First-principles data

the atomic F adsorbate on the Si-terminated Mo3Si (110) facet (1.5 F/nm², most stable site) was studied in rev-vdW-DF2, where its maximum displacement of the host atoms equals 0.17 Å and its energy penalty for host lattice deformation equals 0.12 eV.
Within rev-vdW-DF2, interstitial O in the subsurface of Al-terminated Al3Ti(110) (4 O adatoms per cell (5.7 nm⁻²), the most weakly bound one moved to its preferred site between 2.15 and 4.3 Å deep while the rest remain adsorbed) is found to have a maximal host-lattice displacement u_max produced jointly by all O atoms in the cell of 0.46 Å and an E_strain of the host lattice (whole cell, due to all O atoms) of 1.25 eV.
interstitial C in the subsurface of Si-terminated CoSi2(111) (2.0 C atoms/nm², lowest-energy site within 2.58 Å below the surface) was studied in rev-vdW-DF2, where its maximum displacement of the host atoms equals 1.13 Å and its energy penalty for host lattice deformation equals 1.32 eV.
the transition state for diffusion of O into the Al-terminated γ-TiAl(110) surface (indices of the four-atom cell, the most weakly bound atom of an adsorbed layer of 4.4 O atoms/nm² (3 per cell), with the others left on the surface, between its most stable site up to 2.15 Å deep and that 2.15 to 5 Å deep) was studied in rev-vdW-DF2, where its maximal host-lattice displacement u_max produced jointly by all O atoms in the cell equals 0.59 Å and its E_strain of the host lattice (whole cell, due to all O atoms) equals 1.21 eV.
surface-bound atomic oxygen on platinum (111) (2.1 O/nm², most stable site) was studied in rev-vdW-DF2, where its maximum displacement of the host atoms equals 0.10 Å and its energy penalty for host lattice deformation equals 0.19 eV.
the transition state for diffusion of O into the Al/Sc-terminated Al3Sc(111) surface (the most weakly bound atom of an adsorbed layer of 4.6 O atoms/nm² (4 per cell), with the others left on the surface, between its most stable site up to 2.15 Å deep and that 2.15 to 4.3 Å deep) was studied in rev-vdW-DF2, where its maximal host-lattice displacement u_max produced jointly by all O atoms in the cell equals 0.30 Å and its E_strain of the host lattice (whole cell, due to all O atoms) equals 0.85 eV.
Within rev-vdW-DF2, O absorbed interstitially just under the (111) surface of Rh (6 O adatoms per cell (10.6 nm⁻²), the most weakly bound one moved to its preferred site between 2.15 and 4.3 Å deep while the rest remain adsorbed) is found to have a maximal host-lattice displacement u_max produced jointly by all O atoms in the cell of 0.53 Å and an E_strain of the host lattice (whole cell, due to all O atoms) of 2.28 eV.
Within rev-vdW-DF2, the atomic H adsorbate on the Si-terminated NiSi2 (111) facet (2.0 H/nm², most stable site) is found to have a maximum displacement of the host atoms of 0.04 Å and an energy penalty for host lattice deformation of 0.04 eV.